When rhombohedral KBe₂(BO₃)F₂ in R3̄c is calculated with DFT (r2SCAN), the dNN(B–O) is 1.37 Å, the dNN(Be–F) is 1.52 Å and the dNN(K–F) is 2.74 Å.